DFT results

crystal	system	functional	remark	result
the aqueous cleavage of the Si-O bond of Si(OSiH3)(OH)F-OSiH3 (a cluster model of SiO2) by water (helped by NH3)	3 further explicit waters, etchant at 1 mol/L, associative path	ωB97M-V/SMD//B3LYP-D4	this method missed its lab check	electronic part (gas phase) of the Gibbs activation barrier at 25 °C -10.8 kJ mol⁻¹; contribution of implicit solvation to the free energy of activation at 25 °C -21.8 kJ mol⁻¹; zero-point correction to the Gibbs free energy barrier at 25 °C 16.9 kJ mol⁻¹; thermal enthalpy part of the Gibbs energy barrier at 25 °C -6.0 kJ mol⁻¹; entropic component of the activation free energy (−TΔS, 25 °C) 69.8 kJ mol⁻¹
hydrolysis of the Si–F bond in Si(SiH3)3–F (a cluster model of halogen-etched silicon) in aqueous solution	4 further explicit waters, in pure water, associative path	ωB97M-V/SMD//B3LYP-D4	this method missed its lab check	electronic part (gas phase) of the Gibbs activation barrier at 25 °C 62.2 kJ mol⁻¹; contribution of implicit solvation to the free energy of activation at 25 °C -49.7 kJ mol⁻¹; zero-point correction to the Gibbs free energy barrier at 25 °C 6.2 kJ mol⁻¹; thermal enthalpy part of the Gibbs energy barrier at 25 °C -3.5 kJ mol⁻¹; entropic component of the activation free energy (−TΔS, 25 °C) 58.7 kJ mol⁻¹
aqueous cleavage of the Ge-Si bond of Ge(OH)2-Si on an edge of a ten-atom cage cut from silicon and capped with H, as on a (100) face, with Si elsewhere (a cluster model of SiGe) by F⁻	3 further explicit waters, etchant at 1 mol/L, associative path	ωB97M-V/SMD//B3LYP-D4	this method missed its lab check; ωB97M-V's barriers for Ge and SiGe are far above those from measured etch rates	electronic part (gas phase) of the Gibbs activation barrier at 25 °C -71.4 kJ mol⁻¹; contribution of implicit solvation to the free energy of activation at 25 °C 127.9 kJ mol⁻¹; zero-point correction to the Gibbs free energy barrier at 25 °C -2.3 kJ mol⁻¹; thermal enthalpy part of the Gibbs energy barrier at 25 °C -4.5 kJ mol⁻¹; entropic component of the activation free energy (−TΔS, 25 °C) 67.7 kJ mol⁻¹
the aqueous cleavage of the Si-O bond of Si(OH)3-OB(OH)3⁻ (a cluster model of borosilicate glass) by H3PO4 with H3O⁺	3 further explicit waters, etchant at 1 mol/L, its parts already together, associative path	ωB97M-V/SMD//B3LYP-D4	this method missed its lab check	electronic part (gas phase) of the Gibbs activation barrier at 25 °C 32.2 kJ mol⁻¹; contribution of implicit solvation to the free energy of activation at 25 °C 23.2 kJ mol⁻¹; zero-point correction to the Gibbs free energy barrier at 25 °C -4.8 kJ mol⁻¹; thermal enthalpy part of the Gibbs energy barrier at 25 °C -4.5 kJ mol⁻¹; entropic component of the activation free energy (−TΔS, 25 °C) 10.2 kJ mol⁻¹
aqueous cleavage of the Ga-O bond of Ga(OH)2(H2O)-OIn(OH)2(H2O) (a cluster model of an oxide of In, Ga, Zn or Sn, such as IGZO or ITO) by HF2⁻	3 further explicit waters, etchant at 1 mol/L, a path on which the metal first binds the new group	ωB97M-V/SMD//B3LYP-D4	this method missed its lab check; rough, as its top isn't a saddle; the metal has fewer neighbors than in many solids, so may react far more easily than its film; the metal may hold too few waters; ωB97M-V's barriers on metals are below measured ones; forms with a further bridge, which can be much lower, were left out	electronic part (gas phase) of the Gibbs activation barrier at 25 °C 28.3 kJ mol⁻¹; contribution of implicit solvation to the free energy of activation at 25 °C 16.3 kJ mol⁻¹; zero-point correction to the Gibbs free energy barrier at 25 °C -3.1 kJ mol⁻¹; thermal enthalpy part of the Gibbs energy barrier at 25 °C 0.3 kJ mol⁻¹
aqueous cleavage of the Si-N bond of Si(OPO(OH)2)(OH)2-NHSiH3 (a cluster model of nitride in phosphoric acid) by H3PO4 with H3O⁺	3 further explicit waters, etchant at 1 mol/L, its parts already together, associative path	ωB97M-V/SMD//B3LYP-D4	this method missed its lab check; ωB97M-V's Si-N barriers are far below those from measured etch rates	electronic part (gas phase) of the Gibbs activation barrier at 25 °C 136.0 kJ mol⁻¹; contribution of implicit solvation to the free energy of activation at 25 °C -100.1 kJ mol⁻¹; zero-point correction to the Gibbs free energy barrier at 25 °C -6.9 kJ mol⁻¹; thermal enthalpy part of the Gibbs energy barrier at 25 °C 0.0 kJ mol⁻¹; entropic component of the activation free energy (−TΔS, 25 °C) -0.3 kJ mol⁻¹
aqueous Si-O scission with HF as the etching species (SiF3-OSiH3 cluster for SiO2)	2 further explicit waters, etchant at 1 mol/L, associative path	ωB97M-V/SMD//B3LYP-D4	this method missed its lab check	electronic part (gas phase) of the Gibbs activation barrier at 25 °C 45.2 kJ mol⁻¹; contribution of implicit solvation to the free energy of activation at 25 °C -72.5 kJ mol⁻¹; zero-point correction to the Gibbs free energy barrier at 25 °C 12.9 kJ mol⁻¹; thermal enthalpy part of the Gibbs energy barrier at 25 °C -5.0 kJ mol⁻¹; entropic component of the activation free energy (−TΔS, 25 °C) 61.9 kJ mol⁻¹
the aqueous cleavage of the Si-Ge bond of Si(GeH3)(OH)2-GeH3 (a cluster model of SiGe) by water	2 further explicit waters, in pure water, associative path	ωB97M-V/SMD//B3LYP-D4	this method missed its lab check; ωB97M-V's barriers for Ge and SiGe are far above those from measured etch rates	electronic part (gas phase) of the Gibbs activation barrier at 25 °C 69.2 kJ mol⁻¹; contribution of implicit solvation to the free energy of activation at 25 °C -19.7 kJ mol⁻¹; zero-point correction to the Gibbs free energy barrier at 25 °C -11.9 kJ mol⁻¹; thermal enthalpy part of the Gibbs energy barrier at 25 °C -2.0 kJ mol⁻¹; entropic component of the activation free energy (−TΔS, 25 °C) 43.8 kJ mol⁻¹
rupture of the Si–O linkage of Si(OSiH3)3-OSiH3 (a molecular model of SiO2) on attack by HF together with H3PO4 in water	3 further explicit waters, etchant at 1 mol/L, its parts already together, associative path	ωB97M-V/SMD//B3LYP-D4	this method missed its lab check	electronic part (gas phase) of the Gibbs activation barrier at 25 °C -53.7 kJ mol⁻¹; contribution of implicit solvation to the free energy of activation at 25 °C 39.9 kJ mol⁻¹; zero-point correction to the Gibbs free energy barrier at 25 °C 11.7 kJ mol⁻¹; thermal enthalpy part of the Gibbs energy barrier at 25 °C -6.4 kJ mol⁻¹; entropic component of the activation free energy (−TΔS, 25 °C) 78.8 kJ mol⁻¹
aqueous cleavage of the Si-O bond of Si(OSiH3)2(O⁻)-OSiH3 (a cluster model of SiO2 in an alkali) by water	3 further explicit waters, in pure water, associative path	ωB97M-V/SMD//B3LYP-D4	this method missed its lab check	electronic part (gas phase) of the Gibbs activation barrier at 25 °C 33.3 kJ mol⁻¹; contribution of implicit solvation to the free energy of activation at 25 °C 19.3 kJ mol⁻¹; zero-point correction to the Gibbs free energy barrier at 25 °C 3.4 kJ mol⁻¹; thermal enthalpy part of the Gibbs energy barrier at 25 °C -7.1 kJ mol⁻¹; entropic component of the activation free energy (−TΔS, 25 °C) 19.7 kJ mol⁻¹
aqueous-phase Si–H hydrolysis by H2O in the Si(SiH3)3-H cluster model of Si	6 further explicit waters, in pure water, direct path with no adduct	ωB97M-V/SMD//B3LYP-D4	this method missed its lab check	electronic part (gas phase) of the Gibbs activation barrier at 25 °C 141.1 kJ mol⁻¹; contribution of implicit solvation to the free energy of activation at 25 °C -39.6 kJ mol⁻¹; zero-point correction to the Gibbs free energy barrier at 25 °C -9.0 kJ mol⁻¹; thermal enthalpy part of the Gibbs energy barrier at 25 °C -1.1 kJ mol⁻¹; entropic component of the activation free energy (−TΔS, 25 °C) 50.3 kJ mol⁻¹
HO2⁻ attack on the Ti-N bond of Ti(OH)3-NH2 in water, with the O-O bond of HO2⁻ kept intact (cluster model of an oxidised Ti nitride surface)	3 further explicit waters, etchant at 1 mol/L, a path on which the metal first binds the new group	ωB97M-V/SMD//B3LYP-D4	this method missed its lab check; the metal has fewer neighbors than in many solids, so may react far more easily than its film; the metal may hold too few waters; ωB97M-V's barriers on metals are below measured ones	electronic part (gas phase) of the Gibbs activation barrier at 25 °C 56.7 kJ mol⁻¹; contribution of implicit solvation to the free energy of activation at 25 °C -19.2 kJ mol⁻¹; zero-point correction to the Gibbs free energy barrier at 25 °C -12.2 kJ mol⁻¹; thermal enthalpy part of the Gibbs energy barrier at 25 °C -0.4 kJ mol⁻¹; entropic component of the activation free energy (−TΔS, 25 °C) -1.1 kJ mol⁻¹